| formula | system | theory | remark | Ir 4f7/2 binding energy (referenced to the Fermi level, calibrated to one measured line) [eV] | Ir 4f7/2 CLS relative to the substrate component [eV] |
|---|---|---|---|---|---|
| clean Ir(111) | surface Ir atom (bonded to 9 Ir, and to P of the adsorbate; 0.1 Å above the adsorbate-free surface's top heavy atom; one of 3 alike) beside reacted PCl3 (split into ClP (on Ir) and 2 × Cl (on Ir)), at a coverage of 0.98/nm² | PBEsol ΔSCF on r2SCAN+rVV10 geometries | its lab check passed, but had no case like this; other products may be lower | 60.53 | -0.28 |